First-principles data

NbCrP (space group Pnma), neutral missing phosphorus atom, P-rich | DFT-r2SCAN | unrelaxed formation energy: 5.00 eV | change of net moment: -4.5 μB
Cr5Si3 (space group I4/mcm), neutral Si vacancy, site 4a at 0 0 0.25, Si-rich | DFT-r2SCAN | unrelaxed formation energy: 1.20 eV | change of net moment: 0.0 μB
Li2Tl (space group Cmcm), neutral missing thallium atom, Tl-rich | DFT-r2SCAN | unrelaxed formation energy: 1.46 eV
Gd7YO12 (space group I212121), neutral missing gadolinium atom, site 4b at 0.25 0.78 0, Gd-rich | DFT-r2SCAN | unrelaxed formation energy: 15.07 eV | change of net moment: 6 μB
wolframite-type indium vanadate (space group P2/c), neutral missing indium atom, In-rich | DFT-r2SCAN | unrelaxed formation energy: 10.07 eV | change of net moment: 1 μB
telluronevskite (Bi3TeSe2) (space group P-3m1), neutral Te vacancy, Te-rich | r2SCAN+rVV10 | unrelaxed formation energy: 2.38 eV
GeAsTe3 (space group P-31m), neutral missing arsenic atom, As-rich | r2SCAN+rVV10 | unrelaxed formation energy: 1.41 eV
In2SbAs (space group I-42d), neutral missing antimony atom, Sb-rich | r2SCAN+rVV10 | unrelaxed formation energy: 2.70 eV
La6MnGe2S14 (space group P3), neutral missing germanium atom, site 1b at 1/3 2/3 0.58, Ge-rich | DFT-r2SCAN | unrelaxed formation energy: 6.00 eV | change of net moment: 0.0 μB
Ca2ZnN2 (space group I4/mmm), neutral missing calcium atom, Ca-rich | DFT-r2SCAN | unrelaxed formation energy: 6.54 eV
scheelite-type lanthanum arsenate, neutral missing oxygen atom, O-rich | DFT-r2SCAN | unrelaxed formation energy: 3.80 eV | change of net moment: 0.0 μB
calcium selenate (space group Cmce), neutral missing calcium atom, Ca-rich | DFT-r2SCAN | unrelaxed formation energy: 12.91 eV | change of net moment: 2 μB
BaYMn2O5 (space group P4/mmm), neutral missing yttrium atom, Y-rich | r2SCAN+U | unrelaxed formation energy: 10.79 eV | change of net moment: 0.0 μB
Cs2LiNbS4 (space group P-1), neutral Cs vacancy, site 2i at 0.13 0.2 0.16, Cs-rich | r2SCAN+rVV10 | unrelaxed formation energy: 4.78 eV
W2N (space group P63/mmc), neutral N vacancy, N-rich | DFT-r2SCAN | unrelaxed formation energy: 3.37 eV | change of net moment: 0.0 μB
PbSb2O6-type calcium metaantimonate, neutral missing oxygen atom, O-rich | DFT-r2SCAN | unrelaxed formation energy: 4.41 eV | change of net moment: 0.0 μB
Mn23C6 (space group Fm-3m), neutral missing carbon atom, C-rich | DFT-r2SCAN | unrelaxed formation energy: 1.26 eV | change of net moment: 2.4 μB
Ti2Ni9Rh (space group P4/mmm), neutral missing rhodium atom, Rh-rich | DFT-r2SCAN | unrelaxed formation energy: 1.04 eV | change of net moment: 1 μB
C14H12InN5O8 (space group Aea2), neutral missing indium atom, In-rich | r2SCAN+rVV10 | unrelaxed formation energy: 10.07 eV | change of net moment: 1 μB
Ba4BiInO8 (space group Cmmm), neutral missing oxygen atom, site 8o at 0.25 0 0.24, O-rich | DFT-r2SCAN | unrelaxed formation energy: 3.63 eV | change of net moment: 0.0 μB
LaZnSn (space group P63/mmc), neutral missing lanthanum atom, site 2b at 0 0 0.25, La-rich | DFT-r2SCAN | unrelaxed formation energy: 4.32 eV
EuRh2P2 (space group I4/mmm), neutral missing rhodium atom, Rh-rich | DFT-r2SCAN | unrelaxed formation energy: 1.25 eV | change of net moment: 0.0 μB
RbSbS2 (space group P-1), neutral missing antimony atom, site 2i at 0.31 0.42 0.85, Sb-rich | r2SCAN+rVV10 | unrelaxed formation energy: 4.70 eV | change of net moment: 1 μB
ScAu2 (space group I4/mmm), neutral Au vacancy, Au-rich | DFT-r2SCAN | unrelaxed formation energy: 1.76 eV | change of net moment: 0.0 μB